{"formula": "ScTi4Se8", "sg": "C2", "xc": "DFT-r2SCAN", "distance between the nearest titanium and selenium atoms [angstrom]": 2.52, "distance between the nearest scandium and selenium atoms [angstrom]": 2.64}
{"formula": "Ba₂AlAsSe₅", "sg": "Pnma", "xc": "r2SCAN+rVV10", "distance between the nearest aluminum and selenium atoms [angstrom]": 2.34, "distance between the nearest arsenic and selenium atoms [angstrom]": 2.40, "distance between the nearest barium and selenium atoms [angstrom]": 3.35}